DFT results

Task: estimate the r2SCAN+rVV10 result for CuLaSi in #187.
Answer: field gradient Vzz at Cu 9.92 10²¹ V/m², asymmetry η of the gradient at Cu 0.00, quadrupole resonance frequency of ⁶³Cu 26.40 MHz and quadrupole coupling of ⁶³Cu 52.79 MHz

Task: estimate the r2SCAN+rVV10 result for Cu2SrSi2 in #139.
Answer: field gradient Vzz at Cu -0.29 10²¹ V/m², asymmetry η of the gradient at Cu 0.00, quadrupole resonance frequency of ⁶³Cu 0.77 MHz and quadrupole coupling of ⁶³Cu 1.55 MHz

Task: estimate the r2SCAN+rVV10 result for CuBaP in #194.
Answer: field gradient Vzz at Cu 12.58 10²¹ V/m², asymmetry η of the gradient at Cu 0.00, quadrupole resonance frequency of ⁶³Cu 33.46 MHz and quadrupole coupling of ⁶³Cu 66.92 MHz